First-principles data

With PBEsol, we obtain for C hopping between interstitial positions in orthorhombic HfO2 [Pca21, orthorhombic] (path: the lowest for long-range travel along one line, charge +4) (remark: a rival form or path lies close; not checked against measurements) a lowest eigenvalue of the saddle-point elastic dipole tensor relative to the orientation-averaged ground state (positive for lattice expansion) of -10.5 eV, an intermediate principal value of the saddle-point elastic dipole tensor relative to the orientation-averaged ground state (positive = expansive) of -7.0 eV and a highest principal value of the activation elastic dipole tensor (saddle point minus orientation-averaged ground state, positive for expansion) of 8.7 eV. With HSE06, we obtain for Fe hopping between interstitial positions in 4H-SiC (path: the lowest for long-range travel within one plane, charge +2) (remark: a change of spin could lower the barrier; a rival form or path lies close; the supercell may bias an open shell's anisotropy; not checked against measurements) a lowest eigenvalue of the saddle-point elastic dipole tensor relative to the orientation-averaged ground state (positive for lattice expansion) of 3.2 eV, an intermediate principal value of the saddle-point elastic dipole tensor relative to the orientation-averaged ground state (positive = expansive) of 14.6 eV and a highest principal value of the activation elastic dipole tensor (saddle point minus orientation-averaged ground state, positive for expansion) of 24.8 eV.